Computed values

Calculations on TaNiSi [F-43m] (at 10 gigapascals) with r²SCAN yield a phonon-limited resistivity at 300 K of 71.7 μΩ cm. Calculations on CsMg4P3 [P4/mmm] with HSE06 yield a computed band gap of 2.07 eV.